First-principles data

## bare Ru(0001) slab, reaction BuSH → C4H9S* + H* (by C-H scission; BuSH = butanethiol), 1.01 nm² supercell
r2SCAN+rVV10 results
Bader charge of the reacting Ru atom at the transition state: 0.07 e
Bader charge of the reacting C atom at the transition state: -0.22 e
Bader charge of the reacting H atom at the transition state: -0.01 e